tetragonal In3ZnSc4 (P4/mmm) by r2SCAN meta-GGA => formation energy from the elements -0.51 eV per atom
SeO2 (P42/mbc), (201) surface by r2SCAN+rVV10 => surface energy σ 0.38 J/m^2
orthorhombic CuRbO2 (Cmcm) by HSE06 with independent particles => Abbe number from the HSE06 band structure 9.6, independent-particle optical dielectric constant from the HSE06 band structure 3.44
orthorhombic PdGeS (Pca21) by r2SCAN meta-GGA => net magnetization 0.00 μB per atom
cubic Sc3SbTe3 (I4132) by r2SCAN meta-GGA => density 5.23 g/cc, decomposition energy ΔE_d (compound minus competing phases) 7 meV per atom, cohesive energy 4.41 eV per atom
orthorhombic NbI2Cl2 (Immm) by strained cells' levels (r2SCAN, without spin-orbit coupling) => hole deformation potential 1.1 eV
monoclinic RhFeS4 (P21/c) by r2SCAN meta-GGA => mean atomic volume 14.3 Å3/atom
monoclinic Al2Te5(20-1) (C2/m) by r2SCAN+rVV10 => valence band maximum below the vacuum level 5.04 eV
orthorhombic ordered Mg0.5Zn0.5S (Pna21), temperature: 900, bands: hse06, carriers: electrons, doping: 19 by perturbation theory (r2SCAN) => ε_∞ (AMSET input) 4.5
cubic Ca4Al6O13 (C4A3) (I-43m) by r2SCAN meta-GGA => shear modulus 36 GPa, Young's modulus 96 GPa
monoclinic GaInAg2Te2Se2 (C2), wavelength: 450, thickness: 2000, diameter: 20, bias: 3, gap: HSE06, bands: semilocal by a photodiode's simulation (drift-diffusion, with HSE06's gap and AMSET on r2SCAN's bands) => PD bandwidth 22.03 GHz, photodiode quantum efficiency (QE) at 450 nm 100 %, η × f_3dB 22.03 GHz, photocurrent density at saturation 1183.7 A/cm²
rhombohedral AlZnAsTe (R3m) by HSE06+D3 => net magnetization 0.00 μB per atom
TiNb2C3 (C2/m) by r2SCAN meta-GGA => formation energy from the elements -0.78 eV per atom
ZnBeTe2 (P-4m2) by r2SCAN+rVV10 => density 5.43 g/cc, decomposition energy ΔE_d (compound minus competing phases) 18 meV per atom, cohesive energy 3.12 eV per atom
Ag2Ga2Te3Se (C2) by r2SCAN+rVV10 => bulk modulus B_0 51 GPa
monoclinic BaNa3Ge3 (C2/m) by r2SCAN meta-GGA => mean atomic volume 28.9 Å3/atom
orthorhombic In2CuMg (Cmcm) by r2SCAN+rVV10 => net magnetization 0.00 μB per atom
B20 rhodium monosilicide by r2SCAN meta-GGA => net magnetization 0.00 μB per atom
orthorhombic VScO3 (Ibca), temperature: 300 by r2SCAN+U (remark: without scattering by spins) => r2SCAN+U Boltzmann-transport lattice thermal conductivity κ_l along the highest-κ direction at 300 K 16.73 W/m-K, orientation-averaged κ_ph at 300 K with all elements monoisotopic (Boltzmann transport, r2SCAN with a Hubbard U correction) 16.12 W/m-K, κ_L along a at 300 K (BTE, r2SCAN+U) 16.73 W/m-K, b-axis κ_L at 300 K from the phonon BTE with r2SCAN+U 16.67 W/m-K, lattice thermal conductivity along the c axis at 300 K (BTE, r2SCAN+U) 14.95 W/m-K
InF3 (R-3c) by BSE on r2SCAN => X-ray linear dichroism (XLD) at the fluorine K edge 0.31 Mb, BSE depth of the lowest-energy F K-edge XAS peak below the CBM 0.8 eV
CsMgScS3 (Cmcm) by Boltzmann equation in r2SCAN => r2SCAN coherence fraction κ_C/(κ_P + κ_C) at 300 K 6.68 %, max-to-min anisotropy ratio of the phonon thermal conductivity at 300 K from r²SCAN BTE calculations 3.52, lattice contribution to the thermal conductivity along the least conducting axis at 300 K, calculated by solving the BTE with the r²SCAN functional 0.92 W/m-K, average frequency-normalised phonon broadening at 300 K at the r2SCAN level 2.6 %, average lattice thermal conductivity at 300 K from the Boltzmann transport equation with r2SCAN 2.24 W/m-K
Mg2ZnBN3 (P63/mmc) by AMSET without the carriers' screening of phonons (r2SCAN's bands fitted to HSE06's, with spin-orbit coupling) => Fröhlich scattering fraction for holes in the impurity-free crystal at 600 K 95 %, AMSET peak σS² along the most favorable axis divided by σS² along the least favorable axis at equal p-type doping and 600 K 1000, peak thermoelectric power factor (PF) for holes along the most favorable axis calculated with AMSET at 600 K 10.3 μW/(cm K²), AMSET electrical conductivity at 600 K for a hole concentration of 10¹⁹ cm⁻³ 11 S/cm, AMSET-calculated mobility at 600 K for a hole concentration of 10¹⁹ cm⁻³ 7 cm²/Vs
tetragonal BeAs2 (I4122) by r2SCAN's bands fitted to HSE06's (with spin-orbit coupling) => band gap used in the calculation (HSE06 with spin-orbit coupling) 1.59 eV
orthorhombic BeCdSe2 (Pna21) by a switching path (energies and Berry phases in r2SCAN) => theoretical polarization switching field 37.3 MV/cm